Simulation summary

When SrSiAsP (space group I212121, No. 24) is calculated with r²SCAN+rVV10, the theoretical band gap is 1.31 eV.
We ran HSE06 hybrid DFT on HfBr4 (space group P2/c, No. 13) and found that its theoretical band gap is 4.15 eV.